Simulation summary

Within r²SCAN+rVV10, LiSbF6 (Fm-3m) is found to have a formation energy of -2.75 eV per atom.